Computed values

With rev-vdW-DF2, we obtain for surface-bound Al(N(CH$_{3}$)$_{2}$)2(Me-amd) on NiAl(110) terminated by both aluminum and nickel atoms (Me-amd: N,N'-dimethylacetamidinate) (remark: this method missed its lab check) an adsorption energy E$_{ads}$ (negative = bound) of -2.31 eV and a formation energy w.r.t. Al(s) + CH$_{4}$(g) + NH$_{3}$(g) + H$_{2}$(g) of 4.40 eV.
Calculations on Cl in place of one Ti atom in the top plane of the Si/Ti-terminated C54-TiSi2(131) surface (axes a < b < c, Cl relaxes off the site) with rev-vdW-DF2 (remark: this method missed its lab check on pure metals; metastable, as the impurity lies lower away from the site) yield a substitution energy of Cl for Ti (Cl referenced to gas-phase HCl minus ½ H$_{2}$, Ti to solid Ti) of 0.42 eV.